{"compound": "ordered Cd0.25Mg0.5Zn0.25Se", "space_group": "P-42m", "method": "WC", "K0 [GPa]": 50}
{"compound": "Hf2ZrCN2", "space_group": "Pm", "method": "PET-OMat-S (machine-learned potential)", "K0 [GPa]": 240}